Computed values

We ran DFT-r2SCAN on Tl5Pd2F13 (I4/mmm) and found that its largest atomic moment is 1.23 μB, its magnetisation is 0.00 T and its lead of parallel spins over the best other order is -393 meV per magnetic atom.
When GdPdPb (P-62m) is calculated with DFT-r2SCAN, the largest atomic moment is 7.11 μB, the magnetisation is 0.00 T, the size of the spin polarisation at Fermi level is 0.0 % and the lead of parallel spins over the best other order is 0.0 meV per magnetic atom.